Compound, Symmetry, Case, Functional, Remark, Result
Zn4SeS3, P-43m, "La on Zn's site, an ordered alloy, with the pure elements as reservoirs", HSE06 hybrid DFT, a hybrid suits this metal reservoir poorly; not checked against measurements, midgap formation energy -1.48 eV; equilibrium charge state for a mid-gap Fermi level 1 e; energy of formation for net charge +1 with the electron chemical potential at the VBM -2.99 eV
orthorhombic ordered Mg0.5Zn0.5O, "Pmc2_1, #26", "sodium interstitial (Na_i), ordered compound, μ_i set to the pure elements", rev-vdW-DF2 with HSE06 band edges, a lower state may be missing; not checked against measurements, midgap formation energy 0.37 eV; equilibrium charge state for a mid-gap Fermi level 1 e
rhombohedral BaTiO3, -, "iridium atom occupying a titanium lattice site (Ir_Ti), μ_i = μ_i(pure element) for every species", rev-vdW-DF2 with HSE06 band edges, not checked against measurements, midgap formation energy 7.74 eV; equilibrium charge state for a mid-gap Fermi level -1 e
cubic ordered AlSb0.125As0.875, "F-43m, #216", "carbon interstitial (C_i), ordered compound, μ_i set to the pure elements", rev-vdW-DF2 with HSE06 band edges, a lower state may be missing; not checked against measurements, midgap formation energy 4.01 eV; equilibrium charge state for a mid-gap Fermi level 0.00 e
ferroelectric LiTaO3, -, "cerium atom occupying a tantalum lattice site (Ce_Ta), μ_i = μ_i(pure element) for every species", rev-vdW-DF2 with HSE06 band edges, not checked against measurements, midgap formation energy 1.08 eV; equilibrium charge state for a mid-gap Fermi level -1 e
γ-InSe, "R3m, #160", "cobalt interstitial (Co_i), μ_i = μ_i(pure element) for every species", rev-vdW-DF2 with HSE06 band edges, a lower state may be missing; not checked against measurements, midgap formation energy 1.70 eV; equilibrium charge state for a mid-gap Fermi level 0.00 e
rhombohedral Bi2Te3, "R-3m, #166", "ruthenium atom occupying a bismuth lattice site (Ru_Bi), μ_i = μ_i(pure element) for every species", r²SCAN+rVV10 with HSE06 band edges, not checked against measurements, midgap formation energy 1.40 eV; equilibrium charge state for a mid-gap Fermi level -1 e
HfZrO4, P-1, "Sr on Zr's site, an ordered alloy, with the pure elements as reservoirs", rev-vdW-DF2 with HSE06 band edges, not checked against measurements, midgap formation energy 4.33 eV; equilibrium charge state for a mid-gap Fermi level -2 e
cubic ordered Ga0.75Al0.25P, "P-43m, #215", "arsenic atom occupying an aluminum lattice site (As_Al), ordered compound, μ_i set to the pure elements", r²SCAN with HSE06 band edges, not checked against measurements, midgap formation energy 3.26 eV; equilibrium charge state for a mid-gap Fermi level 1 e
tetragonal ordered AlSb0.5As0.5, "P-4m2, #115", "gold interstitial (Au_i), ordered compound, μ_i set to the pure elements", HSE06 hybrid DFT, a lower state may be missing; not checked against measurements, midgap formation energy 1.53 eV; equilibrium charge state for a mid-gap Fermi level 1 e; energy of formation for net charge +1 with the electron chemical potential at the VBM 0.86 eV; energy of formation for net charge -1 with the electron chemical potential at the VBM 3.04 eV
monoclinic YAl3N4, "Cm, #8", "rhenium atom occupying an aluminum lattice site (Re_Al), alloy with ordered site occupancy, 2a crystallographic site with 4 adjacent nitrogen atoms, 1.96 Å away on average, μ_i set to the energy per atom of each pure element", HSE06 hybrid DFT, a hybrid suits this metal reservoir poorly; not checked against measurements, midgap formation energy 4.47 eV; equilibrium charge state for a mid-gap Fermi level 2 e; energy of formation for net charge +4 with the electron chemical potential at the VBM -1.11 eV; energy of formation for net charge +3 with the electron chemical potential at the VBM -0.39 eV; energy of formation for net charge +2 with the electron chemical potential at the VBM 0.74 eV; energy of formation for net charge +1 with the electron chemical potential at the VBM 2.96 eV
wurtzite CdSe, P63mc, "Ni on Cd's site, with the pure elements as reservoirs", HSE06 hybrid DFT, a hybrid suits this metal reservoir poorly; not checked against measurements, midgap formation energy 0.63 eV; equilibrium charge state for a mid-gap Fermi level 0.00 e; energy of formation for net charge 0 with the electron chemical potential at the VBM 0.63 eV